compound  symmetry  functional  heat of formation [eV per atom]
Ba$_{3}$WB$_{2}$O$_{9}$  P1  r2SCAN  -2.9